Calculated properties

copper silicide Cu8Si [#139] by r2SCAN → occupation n_3d per Cu atom 9.8, copper 3d band centre (filled states only, Fermi level at zero) -3.30 eV, occupation n_3p per Si atom 3.4, silicon 3p band centre (filled states only, Fermi level at zero) -4.63 eV
Nb2CrRh9 intermetallic [#123] by r2SCAN → product of resistivity and electron mean free path along the least favourable axis 22.3 ×10⁻¹⁶ Ω m²
rubidium gold phosphide RbAuP [#64] by r2SCAN+rVV10 → energy separation between the two highest valence bands 0.00 eV
strontium palladium silicide SrPd2Si2 [#139] by r2SCAN → CIELAB lightness 80, a* (CIELAB colour) 2, color parameter b* 20, CIE 1976 a,b chroma 20
platinum gold antimonide PtAuSb4 [#14] by r2SCAN → occupation n_5p per Sb atom 3.3, antimony 5p band centre (filled states only, Fermi level at zero) -3.57 eV
silver gold chloride AgAuCl6 [#12] by r2SCAN+rVV10 → hole effective mass m_h* at 4° from [001] 0.63 m_0, hole effective mass along [010] 9.6 m_0, m_h* (4° from a*) 20 m_0
CaSc [P4/nmm] by r2SCAN → V/N 32.9 A^3/atom
barium cadmium sulfide BaCd2S3 [#36] by r2SCAN+rVV10 → ΔE_f -1.26 eV per atom
HgInF [P4/nmm] by r2SCAN → Hg 5d PDOS at E_F (states/eV/Hg atom) 0.001, In 5s PDOS at E_F (states/eV/In atom) 0.050, In 5p PDOS at E_F (states/eV/In atom) 0.095, F 2p PDOS at E_F (states/eV/F atom) 0.012
Cs2OsBr5Cl [#107] by HSE06 → computed bandgap energy 1.44 eV
calcium yttrium tin nitride CaY2SnN [#123] by r2SCAN → density of states at the Fermi level with spin-orbit coupling 0.39 per eV per atom
PtAu2F8 [P-1] by r2SCAN+rVV10 → V/N 13.8 A^3/atom
Ti6RhSe2 [P-62m] by r2SCAN → CIELAB lightness 81, a* (CIELAB colour) 1, color parameter b* 6, CIE 1976 a,b chroma 6
Ca2RhAuN [P4/mmm] by r2SCAN → calcium electric field gradient (V_zz) -4.22 ×10²¹ V/m², calcium electric field gradient (EFG) asymmetry parameter 0.40, magnitude of C_Q(Ca) 4.16 MHz, frequency of the uppermost Ca NQR line 0.877 MHz, rhodium electric field gradient (V_zz) -17.4 ×10²¹ V/m², rhodium electric field gradient (EFG) asymmetry parameter 0.00
lanthanum aluminum antimonide La6AlSb2 [#189] by r2SCAN+rVV10 → fractional change in magnetic moment per fractional change in volume 0.82, K 47.2 GPa
LiMo2(PO4)3 [P-1] by r2SCAN+U → V/N 13.1 A^3/atom